Rb3Au3Sb2 (space group #166) by r2SCAN+rVV10 -> per-axis rms displacement of Rb atoms from equilibrium at 298 K 0.178 angstrom, per-axis rms displacement of Au atoms from equilibrium at 298 K 0.191 angstrom, per-axis rms displacement of Sb atoms from equilibrium at 298 K 0.147 angstrom
SrGaSbO (space group P63mc), at 300 K by DFT-r2SCAN -> a-axis phonon thermal conductivity κ_ph 8.6 W/(m K), LTC along the b-axis 8.6 W/(m K), κ_L,c 3.1 W/(m K)
CuO (space group #131), at 300 K by DFT-r2SCAN -> a-axis phonon thermal conductivity κ_ph 62 W/(m K), LTC along the b-axis 62 W/(m K), κ_L,c 35 W/(m K); vs experiment: CuO (C2/c): thermal conductivity 17.7 W/(m K) (ceramic, 310.9 K)
C3H10Mn2N2Se2 (space group #36) by r2SCAN+rVV10 (remark: without LO-TO splitting) -> maximum zone-center phonon frequency (no LO-TO splitting) 3371 cm-1